{"compound": "amorphous In-Zn oxide (In:Zn = 1:5)", "system": "Zn atom (bonded to 4 O; 3.63 Å from the defect) at interstitial H (charge -1; as a hydroxyl; nearest metals Zn at 2.4 Å, Zn at 2.5 Å, In at 2.6 Å, Zn at 2.7 Å and In at 2.9 Å)", "method": "HSE06 on r2SCAN geometries", "remark": "such values missed their lab check; a learned potential made the glass; it may ionize in a larger cell; metals trap two of the electrons, and in HSE06 such forms are almost never as stable as charge +1", "C_Q(⁶⁷Zn) [MHz]": -20.1}
{"compound": "CH3CH2CH2CH on the (10-11) surface of ruthenium", "method": "r2SCAN+rVV10//rev-vdW-DF2", "remark": "the same calculation in rev-vdW-DF2 missed its lab check; some starts fell apart, so it may be short-lived", "E_form using CH4 gas and H2 gas as references [eV]": 1.93}
{"compound": "the gas-phase ion-pair formation e⁻ + HfCp2(OH)2 → HfCp(OH)2⁺ + Cp⁻ + e⁻", "method": "r2SCAN-D4//ωB97X-D3(BJ)", "remark": "not checked against measurements", "thermodynamic energy threshold E_thr at 0 K [eV]": 7.77}
{"compound": "F-terminated Si0.5Ge0.5(100)-(2×1) surface with one F per dimer atom", "system": "etch step F(g) → F (on the site's own Ge), with none of the surface's bonds parted (the first reaction of F• near the Ge-Ge back bond of (*Ge)2GeF2; once the site has reacted with 1 F2), 1.22 nm² cell", "method": "r2SCAN+rVV10", "remark": "this method missed its lab check on barriers; a barrierless path may exist; another bond may react more easily; its electronic state is in doubt; one random arrangement of the alloy; semilocal DFT tends to lower or remove radicals' barriers; the etchant has already bound at the start; the saddle may be that of another motion", "activation barrier from the start of the path [eV]": 0.75, "ΔE_TS (relative to the separated reactants) [eV]": -2.81}
{"compound": "OH- and H-covered (10-10) face of GaN (one OH on each topmost gallium, one H on each topmost nitrogen)", "system": "etch step *Ga + *OH + HF(g) + HF(g) → *Ga-F + HF(g) + H2O(g) (HF turning OH into H2O, with a second HF as the proton's relay), 0.99 nm² cell", "method": "HSE06-D3(BJ)//r2SCAN+rVV10", "remark": "not checked against measurements; a higher saddle may lie on the way; the saddle covers only a later part of the step; the saddle covers only part of the step", "reverse activation energy relative to the adsorbed products [eV]": 0.05}
{"compound": "Ir2Si", "space_group": "Pnma", "system": "r2SCAN structure, axes b < a < c", "method": "PBEsol", "ballistic-limit conductance per cross-sectional area, current crossing the (001) plane [×10¹⁵ S/m²]": 0.375, "ballistic-limit conductance per cross-sectional area, current crossing the (100) plane [×10¹⁵ S/m²]": 0.471, "ballistic-limit conductance per cross-sectional area, current crossing the (010) plane [×10¹⁵ S/m²]": 0.455, "ballistic-limit conductance per cross-sectional area, current crossing the (110) plane [×10¹⁵ S/m²]": 0.459, "ballistic-limit conductance per cross-sectional area, current crossing the (101) plane [×10¹⁵ S/m²]": 0.433, "ballistic-limit conductance per cross-sectional area, current crossing the (011) plane [×10¹⁵ S/m²]": 0.451}
{"compound": "intermediate in the aqueous cleavage of the Ge-Ge bond of GeH3-GeH3 (a cluster model of germanium) by HF2⁻", "system": "3 further explicit waters, etchant at 1 mol/L, direct path with no adduct; at this point: with the bond broken and a new group on the center", "method": "ωB97M-V/SMD//B3LYP-D4", "WBI of the Ge–Ge bond to the leaving group": 0.09, "IAO atomic charge at the Ge centre [e]": 0.79, "leaving-germanium IAO charge [e]": -0.31, "new-bond Ge–F Wiberg index": 0.47}
{"compound": "the aqueous cleavage of the Si-O bond of Si(OSiH3)2(OH)-OH (a cluster model of SiO2) by HF2⁻", "system": "3 further explicit waters, etchant at 1 mol/L, associative path", "method": "LC-ωPBE-D3(BJ)/SMD//B3LYP-D4", "remark": "this method missed its lab check; the change with temperature is unreliable", "log₁₀(k_TST/s⁻¹) per bond (80 °C, [etchant] = 1 M)": 2.5}
{"compound": "InGaZnO4", "space_group": "P2/m", "system": "Li on Zn's site next to interstitial H, Ga and Zn ordered in rows, charge 0, C1 symmetry, local vibrational mode: the 2nd highest of 3, a bend or wag of H across its bond to O", "method": "PBEsol at r2SCAN's lattice", "mode frequency (harmonic) [cm^-1]": 1234}
{"compound": "bare W(110)", "system": "reaction Ru(tmm)(CO)3 → C7H5O3Ru* + H* (by C-H scission; Ru(tmm)(CO)3 = tricarbonyl(trimethylenemethane)ruthenium) at a full inhibitor layer of acetylacetone (enol) (bound by Hacac → C5H7O2* + ½ H2; 2.7 per nm²), 1.48 nm² cell", "method": "r2SCAN+rVV10", "QTAIM charge of the reacting W atom at the transition state [e]": 0.47, "QTAIM charge of the reacting C atom at the transition state [e]": -0.56, "QTAIM charge of the reacting H atom at the transition state [e]": -0.15}
{"compound": "beta-Si3N4", "system": "Ga-on-Si substitution (Ga_Si), charge -1", "method": "r²SCAN", "avg. Bader charge (4 N sites, 1.9 Å from defect center) [e]": -2.16, "avg. Bader charge (2 Si sites, 2.9 Å from defect center) [e]": 3.11, "avg. Bader charge (2 Si sites, 3.0 Å from defect center) [e]": 3.11, "avg. Bader charge (4 Si sites, 3.1 Å from defect center) [e]": 3.11, "net Bader charge of one nitrogen atom located 3.1 Å from the centre of the defect [e]": -2.33, "net Bader charge of one nitrogen atom located 3.3 Å from the centre of the defect [e]": -2.33}
{"compound": "amorphous SiO2 with 4.1 OH per nm²", "system": "reaction O-H* + (O)2SiH(NMe2)* → (O)3SiH* + HNMe2 (later ligand exchange; following O-H* + SiH(NMe2)3 → O-SiH(NMe2)2* + HNMe2 and then O-H* + O-SiH(NMe2)2* → (O)2SiH(NMe2)* + HNMe2; the grafted Si is bonded to two O of the surface), 1.45 nm² cell", "method": "RPBE//r2SCAN+rVV10", "remark": "not checked against measurements; may be largely strain; one patch of a glass that a learned potential made", "reaction energy to the separated products [eV]": 1.42, "reaction energy, final state = products on the surface before desorption [eV]": 0.48, "product desorption energy [eV]": 0.94}
{"compound": "gas-phase dissociative electron attachment e⁻ + MeSO3H → SO2(OH) + CH3⁻", "system": "parent molecule: methanesulfonic acid", "method": "r2SCAN-D4//ωB97X-D3(BJ)", "remark": "not checked against measurements", "thermodynamic energy threshold E_thr at 0 K [eV]": 3.07}
{"compound": "dissociative electron ionisation of an isolated CHF2CF2 molecule giving neutral CHF2CF, F⁺ and 2 outgoing electrons", "system": "parent molecule: 1,1,2,2-tetrafluoroethyl radical", "method": "r2SCAN-D4//ωB97X-D3(BJ)", "remark": "not checked against measurements", "thermodynamic energy threshold E_thr at 0 K [eV]": 22.67}
{"compound": "magnesium and tantalum co-doped zinc blende AlN, 8.33 at.% Mg and 4.17 at.% Ta on the cation sublattice", "system": "stress-free, one quasi-random Al42Mg4Ta2N48 cell", "method": "PBEsol", "remark": "not checked against measurements", "energy difference from the wurtzite phase, E − E_wurtzite [meV per formula unit]": 87.7}
{"compound": "gaseous CuCp(PH3)", "system": "name: (cyclopentadienyl)(phosphine)copper", "method": "binary-encounter-Bethe (BEB) theory on Hartree-Fock orbitals with an ωB97M-V threshold", "remark": "not checked against measurements; Hartree-Fock's electronic state may differ from DFT's", "total ionization cross section at an incident electron energy of 50 eV [Å²]": 15.7, "total ionization cross section at an incident electron energy of 70 eV [Å²]": 17.0, "total ionization cross section at an incident electron energy of 100 eV [Å²]": 17.1, "total ionization cross section at an incident electron energy of 200 eV [Å²]": 14.4, "total ionization cross section at an incident electron energy of 500 eV [Å²]": 9.05, "total ionization cross section at an incident electron energy of 1000 eV [Å²]": 5.67}
{"compound": "gaseous La(C11H17)3 (C11H17 has SMILES CCc1c(C)c(C)[c-](C)c1C)", "system": "from the crystal with space group P-1, 2 formula units per primitive cell", "method": "rev-vdW-DF2", "dipole moment μ [D]": 0.15, "mean La-C bond length [Å]": 2.919}
{"compound": "surface dissociation AlH2(N(CH3)3)* → AlH2* + N(CH3)3* on IrAl(110) with Al/Ir termination", "method": "optB88-vdW//rev-vdW-DF2", "remark": "this method puts whole depositions too far uphill; a bond is so stretched that an adsorbate may be little more than its pieces", "ΔE_r (each adsorbed species calculated separately) [eV]": 0.13}
{"compound": "reaction OH* → H* + O* on Si-terminated tetragonal MoSi2(112) precovered with 12.1 O per nm²", "system": "1.24 nm² cell", "method": "r2SCAN+rVV10//rev-vdW-DF2", "remark": "not checked against measurements; the surface itself rearranges; the layer rearranges into a higher form than its reference, and a lower one may exist; the layer has a lower arrangement that the search missed; may include a further rebuilding of the surface", "ΔE_r (each adsorbed species calculated separately) [eV]": 0.41}
{"compound": "pristine NiAl(110)", "system": "surface Ni atom (bonded to 6 Al and 4 Ni, and to O of the adsorbate; 0.2 Å below the adsorbate-free surface's top heavy atom) beside reacted Cr(CO)6 (split into C5CrO5 (on Al and Ni) and CO (on Ni)), coverage 1.08 per nm²", "method": "r2SCAN ΔSCF on r2SCAN+rVV10 geometries", "remark": "its lab check passed, but had no case like this; other products may be lower", "Ni 2p3/2 BE (vs. E_F, one-point calibration to experiment) [eV]": 852.34, "XPS chemical shift of Ni 2p3/2 from the substrate component [eV]": -0.53, "initial-state term of ΔE_B(Ni 2p3/2) relative to the substrate line [eV]": -0.30, "screening component of the substrate-referenced nickel 2p3/2 binding-energy shift [eV]": -0.23}
{"compound": "gas-phase dissociative electron attachment e⁻ + MePO3H2 → CH2P(O)(OH)2⁻ + H", "system": "parent molecule: methylphosphonic acid", "method": "B2GP-PLYP-D3(BJ)//ωB97X-D3(BJ)", "remark": "not checked against measurements", "thermodynamic energy threshold E_thr at 0 K [eV]": 2.55}
{"compound": "MFM capacitor at V = 0 (film: Pca21 ZrO2 (001), both electrodes: VN (111) with V termination)", "system": "8 cation planes thick, rock-salt VN strained to fit the film, abrupt single-domain model, polarization counted from cubic fluorite, at the interface that the polarization points toward", "method": "r2SCAN+rVV10", "remark": "not checked against measurements; the electrode is strained by up to 5.0%", "areal number density of film O to electrode V contacts [per nm²]": 10.0, "shortest contact distance between film O and electrode V atoms [Å]": 1.93, "interatomic distance averaged over O(film)···V(electrode) contacts [Å]": 2.06, "areal number density of film Zr to electrode V contacts [per nm²]": 25.0, "shortest contact distance between film Zr and electrode V atoms [Å]": 2.72, "interatomic distance averaged over Zr(film)···V(electrode) contacts [Å]": 3.16}
{"compound": "free-standing HfO2 slab (parent phase: polar orthorhombic Pca21, orientation: (001), cation layers: 6)", "system": "polar axis c, 1×2 cell, with 2 × (OH⁻ added on the positive face and H⁺ added on the negative face), doped with 2 Al for Hf and 1 O vacancy per 52 Å² cell, dopants in the outermost cation layer at the polarization's negative face", "method": "LDA on r2SCAN+rVV10 geometries", "remark": "not checked against measurements; sensitive to the arrangement of H", "dopant-induced shift in the vacuum-level step ΔE_vac (P+ surface minus P− surface) [eV]": -0.26}
{"compound": "HfSiO4", "space_group": "I41/amd", "system": "P on Si's site, net spin 0 μB at charge +1 and 1 μB at charge 0", "method": "r²SCAN", "remark": "one charge is never the lowest (negative U); such energies were too low in their lab check", "vertical optical transition energy for electron ionization at q = 0 [eV]": 3.28, "vertical photoluminescence energy for hole capture at charge 0 [eV]": 2.71}